crystal; symmetry; case; functional; result
Ag3InGa2Se6; I-4, #82; H_i defect; the study of a defect (r2SCAN+rVV10, against HSE06's band edges); defect's formation energy in mid-gap, under the growth that favours it 1.41 eV
HgZn3Se4; Pmn21; Sb on Se's site; the study of a defect (r2SCAN+rVV10, against HSE06's band edges, with one trapped carrier's self-interaction removed); "defect's formation energy in mid-gap, under the growth that favours it 1.74 eV; defect's formation energy in mid-gap on its cheapest site, under the growth that favours it 1.74 eV"
realgar (tetraarsenic tetrasulfide); -; Ge_As defect; the study of a defect (r2SCAN+rVV10, against HSE06's band edges); defect's formation energy in mid-gap, under the growth that favours it 0.86 eV
Bi6MoO12; R-3; interstitial P; the study of a defect (r2SCAN, against HSE06's band edges); "defect's formation energy in mid-gap, under the growth that favours it -0.30 eV; interstitial's formation energy in mid-gap, from its element -5.02 eV"
zinc silicate phase IV; -; Li_i defect; the study of a defect (r2SCAN, against HSE06's band edges); "defect's formation energy in mid-gap, under the growth that favours it -0.21 eV; interstitial's formation energy in mid-gap, from its element -2.37 eV"
BaSr3Ti4O12; I4mm, #107; Pb_Ti defect; the study of a defect (r2SCAN, against HSE06's band edges, with one trapped carrier's self-interaction removed); defect's formation energy in mid-gap, under the growth that favours it 1.02 eV
Sc3IrO6; R-3, #148; Be_i defect; the study of a defect (r2SCAN, against HSE06's band edges); "defect's formation energy in mid-gap, under the growth that favours it 4.21 eV; interstitial's formation energy in mid-gap, from its element -0.32 eV"
Zr2ON2; C2/m, #12; S_i defect; the study of a defect (r2SCAN, against HSE06's band edges); "defect's formation energy in mid-gap, under the growth that favours it 4.72 eV; interstitial's formation energy in mid-gap, from its element 2.71 eV"
aluminum nitride (AlN); -; vanadium at the Al position; the study of a defect (r2SCAN, against HSE06's band edges); defect's formation energy in mid-gap, under the growth that favours it 1.65 eV
ordered ZnTe0.75Se0.25; P-43m, #215; Li_Zn defect; the study of a defect (r2SCAN+rVV10, against HSE06's band edges); defect's formation energy in mid-gap, under the growth that favours it 0.01 eV
calcite-type indium borate; R-3c, #167; Cu_In defect; the study of a defect (r2SCAN, against HSE06's band edges); defect's formation energy in mid-gap, under the growth that favours it 1.32 eV
BeGeSb2; I-42d, #122; H_i defect; the study of a defect (r2SCAN+rVV10, against HSE06's band edges); defect's formation energy in mid-gap, under the growth that favours it 1.96 eV